DFT results

amorphous In-Zn-O with In:Zn = 2:1, Zn atom (bonded to 4 O; 3.80 Å from the defect) at interstitial H (charge -1; as H on metal; nearest metals Zn at 1.6 Å, Zn at 1.7 Å, In at 2.9 Å, In at 3.3 Å and Zn at 3.6 Å) by HSE06 on r2SCAN geometries (remark: such values missed their lab check; a learned potential made the glass; usually not the lowest form at this charge; includes a lasting rearrangement of the glass) → ⁶⁷Zn NMR quadrupolar coupling parameter C_Q 33.9 MHz
amorphous InGaZnO4 of low density (5.53 g/cm³), Zn atom (bonded to 4 O; 3.98 Å from the defect) at an O vacancy with one H 4.3 Å away (charge +1; as H on metal; the missing O was bonded to 3 Ga and 1 Zn; the metals nearest to the vacant site are Ga at 2.1 Å, Zn at 2.2 Å, Ga at 2.4 Å, Ga at 2.5 Å and Ga at 3.1 Å) by r²SCAN (remark: such values missed their lab check; a learned potential made the glass; the structure isn't a minimum in HSE06) → ⁶⁷Zn NMR quadrupolar coupling parameter C_Q -27.1 MHz, asymmetry parameter η of the electric field gradient tensor 0.80
amorphous InGaZnO_x (In/Ga/Zn molar ratio 5/1/3), Zn atom (bonded to 4 O at 1.96 to 2.05 Å), pristine structure from quench run 6 by r²SCAN (remark: such values missed their lab check; a learned potential made the glass) → ⁶⁷Zn NMR quadrupolar coupling parameter C_Q -20.4 MHz, asymmetry parameter η of the electric field gradient tensor 0.68
amorphous In-Zn oxide (In:Zn = 1:2), Zn atom (bonded to 4 O; 3.28 Å from the defect) at interstitial H (charge -1; as a hydroxyl; nearest metals Zn at 2.2 Å, Zn at 2.4 Å, Zn at 2.5 Å, In at 2.7 Å and In at 2.7 Å) by LAK on r2SCAN geometries (remark: such values missed their lab check; a learned potential made the glass; metals trap two of the electrons, and in HSE06 such forms are almost never as stable as charge +1; includes a lasting rearrangement of the glass) → ⁶⁷Zn NMR quadrupolar coupling parameter C_Q -14.2 MHz
amorphous InGaZnO_x (In/Ga/Zn molar ratio 1/1/2), Zn atom (bonded to 4 O; 2.51 Å from the defect) at interstitial H (charge -1; as a hydroxyl; nearest metals Zn at 2.4 Å, Zn at 2.5 Å, Zn at 2.5 Å, Ga at 2.5 Å and Zn at 2.9 Å) by LAK on r2SCAN geometries (remark: such values missed their lab check; a learned potential made the glass; it may ionize in a larger cell; metals trap two of the electrons, and in HSE06 such forms are almost never as stable as charge +1) → ⁶⁷Zn NMR quadrupolar coupling parameter C_Q 26.3 MHz
amorphous In-Zn-O with In:Zn = 1:3, Zn atom (bonded to 4 O at 1.97 to 2.00 Å), pristine structure from quench run 6 by HSE06 on r2SCAN geometries (remark: such values missed their lab check; a learned potential made the glass) → ⁶⁷Zn NMR quadrupolar coupling parameter C_Q 14.8 MHz
amorphous Ga-Zn-O with Ga:Zn = 1:5, Zn atom (bonded to 4 O and 1 H; to 4 O without the defect; 1.78 Å from the defect) at interstitial H (charge -1; as H on metal; nearest metals Zn at 1.7 Å, Zn at 1.8 Å, Zn at 2.8 Å, Zn at 3.3 Å and Zn at 3.4 Å) by LAK on r2SCAN geometries (remark: such values missed their lab check; a learned potential made the glass; usually not the lowest form at this charge) → ⁶⁷Zn NMR quadrupolar coupling parameter C_Q 15.6 MHz
amorphous Ga-Zn-O with Ga:Zn = 2:1, Zn atom (bonded to 4 O; 3.94 Å from the defect) at interstitial H (charge -1; as a hydroxyl; nearest metals Zn at 2.3 Å, Ga at 2.4 Å, Ga at 2.5 Å, Zn at 2.6 Å and Ga at 3.3 Å) by r²SCAN (remark: such values missed their lab check; a learned potential made the glass; it may ionize in a larger cell; metals trap two of the electrons; the sign means little, as η is near 1) → ⁶⁷Zn NMR quadrupolar coupling parameter C_Q 8.8 MHz, asymmetry parameter η of the electric field gradient tensor 0.95
amorphous In-Ga-Zn oxide (In:Ga:Zn = 2:1:3), Zn atom (neighbours O at 1.96, 2.11, 2.15, 2.18 and 2.18 Å; nearest metal Ga at 2.84 Å; 2.64 Å from the defect) at interstitial H (charge +1; as a hydroxyl; nearest metals Zn at 2.4 Å, Ga at 2.4 Å, In at 2.4 Å, Zn at 2.6 Å and In at 2.7 Å) by HSE06 on r2SCAN geometries (remark: such values missed their lab check; a learned potential made the glass; includes a lasting rearrangement of the glass) → ⁶⁷Zn NMR quadrupolar coupling parameter C_Q 24.8 MHz, asymmetry parameter η of the electric field gradient tensor 0.49
amorphous Ga-Zn-O with Ga:Zn = 5:1, Zn atom (bonded to 4 O at 1.96 to 2.07 Å), pristine structure from quench run 8 by r²SCAN (remark: such values missed their lab check; a learned potential made the glass; the sign means little, as η is near 1) → ⁶⁷Zn NMR quadrupolar coupling parameter C_Q 17.6 MHz, asymmetry parameter η of the electric field gradient tensor 0.99
amorphous In-Ga-Zn oxide (In:Ga:Zn = 2:3:1), Zn atom (bonded to 4 O; 3.40 Å from the defect) at interstitial H (charge -1; as a hydroxyl; nearest metals Ga at 2.6 Å, Ga at 2.6 Å, Ga at 2.8 Å, Ga at 3.4 Å and Zn at 3.4 Å) by r²SCAN (remark: such values missed their lab check; a learned potential made the glass; it may ionize in a larger cell; metals trap two of the electrons, and in HSE06 such forms are almost never as stable as charge +1) → ⁶⁷Zn NMR quadrupolar coupling parameter C_Q 17.2 MHz, asymmetry parameter η of the electric field gradient tensor 0.51
amorphous In-Zn-O with In:Zn = 1:1, Zn atom (bonded to 4 O; 3.05 Å from the defect) (the higher in coupling of 2 such) at interstitial H (charge +1; as a hydroxyl; nearest metals In at 2.6 Å, In at 2.7 Å, In at 2.8 Å, Zn at 3.0 Å and In at 3.1 Å) by LAK on r2SCAN geometries (remark: such values missed their lab check; a learned potential made the glass) → ⁶⁷Zn NMR quadrupolar coupling parameter C_Q 21.4 MHz
amorphous InGaZnO_x (In/Ga/Zn molar ratio 1/3/6), Zn atom (neighbours O at 1.98, 2.02 and 2.04 Å; H at 1.67 Å; nearest metal Zn at 2.86 Å; 1.67 Å from the defect) at an O vacancy holding one H (charge -1; as H on metal; the missing O was bonded to 1 Ga and 3 Zn; nearest metals Zn at 1.5 Å, Ga at 1.7 Å, Zn at 2.0 Å, Zn at 2.3 Å and Ga at 3.4 Å) by HSE06 on r2SCAN geometries (remark: such values missed their lab check; a learned potential made the glass; metals trap two of the electrons, and in HSE06 such forms are almost never as stable as charge +1) → ⁶⁷Zn NMR quadrupolar coupling parameter C_Q 25.8 MHz, asymmetry parameter η of the electric field gradient tensor 0.38
amorphous Ga-Zn-O with Ga:Zn = 1:1, Zn atom (bonded to 4 O; 3.90 Å from the defect) at an O vacancy (charge +2; the missing O was bonded to 2 Ga and 1 Zn; nearest metals Zn at 1.5 Å, Ga at 2.1 Å, Ga at 2.9 Å, Zn at 3.1 Å and Ga at 3.3 Å) by HSE06 on r2SCAN geometries (remark: such values missed their lab check; a learned potential made the glass; includes a lasting rearrangement of the glass) → ⁶⁷Zn NMR quadrupolar coupling parameter C_Q 36.9 MHz
amorphous In-Zn-O with In:Zn = 1:5, Zn atom (bonded to 4 O; 3.90 Å from the defect) at an O vacancy holding one H (charge +1; as H on metal; the missing O was bonded to 4 Zn; nearest metals Zn at 1.9 Å, Zn at 2.0 Å, Zn at 2.1 Å, Zn at 2.1 Å and Zn at 3.5 Å) by LAK on r2SCAN geometries (remark: such values missed their lab check; a learned potential made the glass) → ⁶⁷Zn NMR quadrupolar coupling parameter C_Q -23.8 MHz
amorphous InGaZnO_x (In/Ga/Zn molar ratio 3/1/1), Zn atom (neighbours O at 1.91, 1.93 and 1.94 Å; nearest metal Zn at 3.14 Å; 2.66 Å from the defect) at an O vacancy (charge +2; the missing O was bonded to 3 In and 1 Zn; nearest metals In at 2.2 Å, In at 2.4 Å, Zn at 2.7 Å, In at 2.7 Å and Zn at 2.9 Å) by r²SCAN (remark: such values missed their lab check; a learned potential made the glass) → ⁶⁷Zn NMR quadrupolar coupling parameter C_Q 48.6 MHz, asymmetry parameter η of the electric field gradient tensor 0.22